Simulation summary

Compound; Space group; Functional; ε′(633 nm); Imaginary permittivity ε″ at 633 nm
Y2ScMg; Imm2; DFT (r2SCAN); -4.8; 21